crystal & space group & functional & remark & enthalpy of formation [eV/atom] & experiment \\
\hline
W$_{2}$ScB$_{4}$ & Immm, #71 & PET-OMAD-S (machine-learned potential) & - & -0.68 & - \\
Al$_{7}$CdLa$_{2}$ & P4mm, #99 & HSE06 & - & -0.40 & - \\
PbGaHf$_{4}$ & I422, #97 & r2SCAN & - & -0.25 & - \\
Sr2AgZn & Amm2 & r2SCAN & - & -0.24 & - \\
Ti3TaMoAl & I4/mmm & r2SCAN & - & -0.15 & - \\
InTlRb$_{2}$O$_{4}$ & P2/m, #10 & PBEsol & - & -1.31 & - \\
Li2CdI4 & P-42m & HSE06 & - & -1.17 & - \\
AlIn$_{2}$AgF$_{6}$ & Fm-3m, #225 & HSE06 & - & -2.38 & - \\
Zr2PdAu3Al2 & P3m1 & MACE-MPA-0 (machine-learned potential) & - & -0.64 & - \\
CuBiS2 & R-3m & RPA@r2SCAN & - & -0.33 & CuBiS2 (Pnma): formation enthalpy = -138.2 kJ/mol, or -0.3581 eV/atom (298 K, EMF) \\
Ag$_{3}$Ti$_{2}$ & C2/m, #12 & r2SCAN & - & 0.08 & - \\
Rh3NiGa2 & Cmmm & LDA & doubtful: it includes the strain energy of another functional's geometry & -0.46 & - \\
In$_{7}$Au$_{4}$Sb & P-43m, #215 & PBEsol & - & -0.22 & - \\
Ga$_{3}$AlGeAs$_{2}$Se & Cm, #8 & r2SCAN+D3(BJ)-ATM+SOC & doubtful: it includes the strain energy of another functional's geometry & -0.42 & - \\
AuZn2AlTe4 & I-42m, No. 121 & PET-OMat-S (machine-learned potential) & - & -0.39 & - \\
GeBiTe$_{3}$ & R-3, #148 & rVV10 & - & -0.15 & - \\
Ga$_{3}$AlSe$_{6}$ & P1, #1 & r2SCAN & - & -0.78 & - \\
VNbW$_{2}$Te$_{8}$ & Imm2, #44 & r2SCAN+rVV10 & - & -0.27 & - \\
LiY$_{2}$Mg & P4mm, #99 & AM05 & - & 0.02 & - \\
stannite-type ZnAg$_{2}$GeS$_{4}$ & - & PET-OMat-S (machine-learned potential) & - & -0.37 & ZnAg2GeS4 (phase not stated): formation enthalpy = -448.9 kJ/mol (298.15 K, from equilibrium with GeS, Ge and ZnS, extrapolated from about 500 K, EMF of galvanic cells) \\
CaGeTe$_{2}$ & P4/mmm, #123 & LDA & - & -0.90 & - \\
MnZnSn2O6 & R3 & r2SCAN+rVV10 & - & -1.87 & - \\
BaSrZnSb2 & Cmc2_1, No. 36 & HSE06 & - & -1.00 & - \\
Sc$_{3}$S$_{2}$ & R-3m, #166 & r2SCAN+SOC & - & -1.72 & - \\
In$_{2}$CuAg & I4/mmm, #139 & HSE06 & doubtful: it includes the strain energy of another functional's geometry & 0.05 & - \\
half-Heusler CuMgSb & - & PBEsol & - & -0.29 & - \\
PdTeIBr & P2$_{1}$/m, #11 & LDA & doubtful: it includes the strain energy of another functional's geometry & -0.56 & - \\
Cu$_{5}$Sr & F-43m, #216 & MACE-MPA-0 (machine-learned potential) & - & 0.05 & - \\
HgZn$_{5}$O$_{6}$ & C2/m, #12 & r2SCAN & - & -1.25 & - \\
BaCaOsO6 & P3 & PBEsol & - & -1.96 & - \\
In$_{3}$PtPd$_{2}$ & P-3m1, #164 & r2SCAN+rVV10 & - & -0.57 & - \\
CuAu$_{4}$ & I4/mmm, #139 & PBEsol & - & -0.03 & - \\